Compound	Case	Theory	Remark	Result
*CH3CH2CH2CH2 → *CH3CH2CH2CH + *H on theta-CuAl2(001) (Al-terminated)	-	rev-vdW-DF2	this method missed its lab check	reaction barrier measured from the adsorbed reactant 1.49 eV
the reaction NO* → N* + O* on Al/Ni-terminated NiAl(110)	-	r2SCAN+rVV10//rev-vdW-DF2	the same calculation in rev-vdW-DF2 missed its lab check	reaction barrier measured from the adsorbed reactant 0.28 eV
reaction Ru(dmpd)* → Ru(CH3C(CH)CHC(CH2)CH3)* + H* on Ru(10-15)	dmpd: 2,4-dimethylpentadienyl	r2SCAN+rVV10//rev-vdW-DF2	the same calculation in rev-vdW-DF2 missed its lab check	reaction barrier measured from the adsorbed reactant 0.87 eV
the reaction CH3NH2* → CH3NH* + H* on Rh(111)	-	optB88-vdW//rev-vdW-DF2	the same calculation in rev-vdW-DF2 missed its lab check	reaction barrier measured from the adsorbed reactant 1.36 eV; apparent activation energy relative to the gas-phase reactant 0.00 eV
elementary step SiCl2* → SiCl* + Cl* on Si-covered Mo(110) with 14.3 preadsorbed Si atoms per nm²	1.12 nm² cell	rev-vdW-DF2	this method missed its lab check on clean surfaces' barriers; the surface itself rearranges; the layer rearranges into a higher form than its reference, and a lower one may exist	reaction barrier measured from the adsorbed reactant 0.62 eV
loss of one H atom from adsorbed CH3NCH2 to the Co(0001) surface, leaving CH3NCH* and H*	-	RPBE//rev-vdW-DF2	-	reaction barrier measured from the adsorbed reactant 0.21 eV; apparent activation energy relative to the gas-phase reactant -0.12 eV
SiCl3F* dissociation to SiCl3* + F* on Si-terminated RhSi(011), a MnP-type structure indexed with b < a < c	-	optB88-vdW//rev-vdW-DF2	the same calculation in rev-vdW-DF2 missed its lab check; further bonds break past the saddle	reaction barrier measured from the adsorbed reactant 0.90 eV; apparent activation energy relative to the gas-phase reactant 0.37 eV
P(CH3)2* → PCH3* + CH3* on Cu(111)	-	RPBE//rev-vdW-DF2	-	reaction barrier measured from the adsorbed reactant 1.41 eV
decomposition of CHC(CH)CH* to CHCCH* + CH* on the Si-terminated (10-11) facet of hexagonal-phase MoSi2	-	rev-vdW-DF2	this method missed its lab check; the surface itself rearranges	reaction barrier measured from the adsorbed reactant 1.38 eV
surface reaction Ir(CH3C(O)CC(CH3)O)(CO)2* = Ir(CO)2* + CH3C(O)CC(CH3)O* at Ir(211)	-	RPBE//rev-vdW-DF2	-	reaction barrier measured from the adsorbed reactant 0.31 eV
reaction W((CH3)3CN)2(N(CH3)2)* → W((CH3)3CN)(N(CH3)2)* + (CH3)3CN* on Si-terminated tetragonal WSi2(112)	-	optB88-vdW//rev-vdW-DF2	the same calculation in rev-vdW-DF2 missed its lab check	reaction barrier measured from the adsorbed reactant 1.12 eV
SiCl2I2(a) → SiCl2I(a) + I(a) on CoSi(100)-Co/Si	-	RPBE//rev-vdW-DF2	an adsorbed state has a lower form, perhaps behind a barrier	reaction barrier measured from the adsorbed reactant 0.14 eV